Computed values

formula & space group & theory & energy of mixing from MgWO4 and MgTeO4 in the P2/c structure [meV/atom] \\
\hline
Mg$_2$WTeO$_8$ & P2, no. 3 & PET-OMat-S+D3(BJ) (machine-learned potential) & 0.074 \\
Mg$_4$WTe$_3$O$_{16}$ & C2, no. 5 & r²SCAN & -3.077 \\